low-density a-InGaZnO4 model with ρ = 5.24 g·cm⁻³, O atom (neighbours Ga at 1.86 Å (which has 4 O), Zn at 1.94 Å (4 O), In at 2.21 Å (6 O)), pristine, quenched model 5, 1 eV broadening, energies calibrated against the measured ZnO peak by r²SCAN with a full core hole (remark: not checked against measurements; a learned potential made the glass) => oxygen K-edge photoabsorption cross section at peak 1 of 4 1.03 Mb, O K-edge absorption cross section at the 2nd of 4 peaks 0.85 Mb, absolute height of the 3rd of 4 oxygen K-edge absorption peaks 0.49 Mb, O K-edge absorption cross section at the 4th of 4 peaks 0.50 Mb